First-principles data

DFT-r2SCAN run on Sr₄CdPbP₂As₂ in #6 finished: hole effective mass m_h* harmonically averaged over directions = 0.323 m_e
DFT-PBEsol run on CsTlHgS₂ in #13 (remark: doubtful) finished: hole effective mass m_h* harmonically averaged over directions = 0.812 m_e
DFT-PBEsol run on Ca₂CdH₆ in #225 (remark: doubtful: the gap is so narrow that the bands may be inverted) finished: hole effective mass m_h* harmonically averaged over directions = 0.169 m_e
DFT (LDA) run on Sr₃Bi₂Se₆ in #166 finished: hole effective mass m_h* harmonically averaged over directions = 0.627 m_e
EV93 run on BaBe₂P₂ in #139 finished: hole effective mass m_h* harmonically averaged over directions = 0.243 m_e
rSCAN run on NaMgTlF4 in I4mm finished: hole effective mass m_h* harmonically averaged over directions = 1.027 m_e
rVV10 run on ordered CrSe₀.₂₅S₁.₇₅ in #8 (remark: doubtful: the gap is so narrow that the bands may be inverted) finished: hole effective mass m_h* harmonically averaged over directions = 1.780 m_e
AM05 run on Cs₂KIrBr₆ in #225 finished: hole effective mass m_h* harmonically averaged over directions = 2.776 m_e, polycrystalline shear modulus in the Voigt-Reuss-Hill approximation = 6.36 GPa, VRH Young's modulus = 16.63 GPa, elastic stiffness c11 = 31.78 GPa, elastic stiffness c12 = 5.57 GPa, elastic stiffness c44 = 3.74 GPa
PBEsol+D3 run on Na2CdPbS2Se2 in Fmm2 (remark: doubtful: the gap is so narrow that the bands may be inverted) finished: hole effective mass m_h* harmonically averaged over directions = 1.158 m_e
GLLB-SC run on CaCdSe₂ in #166 (remark: doubtful) finished: hole effective mass m_h* harmonically averaged over directions = 0.527 m_e
vdW-DF3-opt2 run on CsRb₂NbSe₃Te in #8 finished: hole effective mass m_h* harmonically averaged over directions = 2.783 m_e
DFT-r2SCAN run on MgCdSn₂P₄ in #82 finished: hole effective mass m_h* harmonically averaged over directions = 0.266 m_e